DFT results

* ordered ZnTe0.8S0.2 (P3m1): a photovoltaic cell's simulation (drift-diffusion, with HSE06's gap and AMSET on r2SCAN's bands) cell efficiency under the laser at 450 nm 15.5 %, fill factor under the laser at 450 nm 76 %, short-circuit current per watt under the laser at 450 nm 334 mA/W, open-circuit voltage under the laser at 450 nm 0.61 V
* Ba2SeO5 (I4mm): evGW0 from r2SCAN least direct gap by evGW0 5.02 eV
* Na2ZnGeO4 (Pc): DD-r2SCANH with spin-orbit coupling excess of the least direct gap over the band gap by DD-r2SCANH 0.03 eV
* BaPd2Sn (Pnma), nonmagnetic calculation: r2SCAN meta-GGA volume 24 Å³/atom
* Cu2MnI4 (I-42m): r2SCAN meta-GGA formation energy -0.5 eV/atom
* BaTa2O6 (P-31m): HSE06 hybrid DFT calculated least direct gap 6.12 eV, density 7.01 g/cm³, energy above competing phases -54 meV/atom; vs expt.: BaTa2O6 (hexagonal, P6/mmm): density 7.65 g/cm³ (experimental density); BaTa2O6 (tetragonal, P4/mbm): band gap 3.8 eV
* Tl2HgSiSe4 (I-42m), (110) slab: r2SCAN meta-GGA ionization energy 4.8 eV
* BaPtI6 (R-3): GW (G0W0 from HSE06) calculated band gap 2.5 eV